Simulation summary

CdHg4Zn3Te8 (space group Cm), Ga substituting for Hg (site 1 of 4), 1 in 12; optPBE-vdW; calculated occupied-unoccupied gap: 0.000 eV
ordered Sn0.125Ge0.25Si0.625 (space group P1), B atom occupying a Si lattice site (BSi) (site 4 of 5), 1 in 30; DFT-PBEsol; calculated occupied-unoccupied gap: 0.000 eV
Zr2TiSe6 (zirconium titanium selenide) (space group P-3m1), neutral interstitial H (H_i), 36-atom cell; HSE06+D3(BJ); calculated occupied-unoccupied gap: 0.000 eV
ordered PbSe0.5Te0.5 (space group P4/nmm), neutral Pb antisite on the Se site (PbSe), 32-atom cell; DFT-HSE06; calculated occupied-unoccupied gap: 0.000 eV
HfS3 (hafnium sulfide) (space group P2_1/m), In atom occupying a S lattice site (InS) (site 3 of 3), 1 in 24; rVV10; calculated occupied-unoccupied gap: 0.000 eV
Al3As4Ga2P (space group R3m), neutral As vacancy (VAs) (site 4 of 4), 70-atom cell; CAM-B3LYP; calculated occupied-unoccupied gap: 2.983 eV; total spin moment ms of the cell: 1 μB; maximum local spin moment: 0.230 μB
Ta3Nb4N7 (space group P3m1), Bi substituting for Ta (site 3 of 3), 11.1% Bi; vdW-DF2; calculated occupied-unoccupied gap: 0.000 eV
AlGa3P2Sb2 (space group Cmm2), Sn atom occupying a Ga lattice site (SnGa) (site 2 of 2), 1 in 12; DFT-PBEsol; calculated occupied-unoccupied gap: 0.000 eV
GaAl4BP6 (space group P1), neutral Al-on-P antisite (site 4 of 6), 24-atom cell; mTASK; calculated occupied-unoccupied gap: 0.000 eV
Cd6HgS3Te4 (space group R3m), neutral Cd vacancy (site 1 of 6), 42-atom cell; DFT-HSE06 (remark: doubtful: the moment doesn't fit the electron count, so bands are partly filled on this k-mesh); calculated occupied-unoccupied gap: 0.000 eV; total spin moment ms of the cell: 0.996 μB; maximum local spin moment: 0.126 μB
ScZn3AlO6 (scandium zinc aluminum oxide) (space group R3m), neutral Al antisite on the Zn site (AlZn) (site 2 of 3), 33-atom cell; DFT-HSE06; calculated occupied-unoccupied gap: 0.000 eV
Cu2GeO4 (space group C2/c), Fe atom occupying a Cu lattice site (FeCu), 1 in 8; DFT-HSE06; calculated occupied-unoccupied gap: 1.208 eV; total spin moment ms of the cell: 3 μB; maximum local spin moment: 3.534 μB